First-principles data

crystal; case; method; remark; reaction energy of the ligand's uptake [eV]
F-terminated m-ZrO2(-111) (18.0 F nm⁻²); "reaction Zr* + F* + Zn(C2H5)2(g) → Zr(C2H5)* + ZnF(C2H5)(g) at a top Zr atom (originally bonded to 6 F; already out on the surface, 6.4 Å from its lattice site), reconstructed surface, 1.33 nm² cell"; RPBE//r²SCAN+rVV10; "not checked against measurements; includes a rearrangement of the surface; the surface has many rebuilt forms, and lower ones may exist; the surface is metastable, as it has a lower form"; 3.19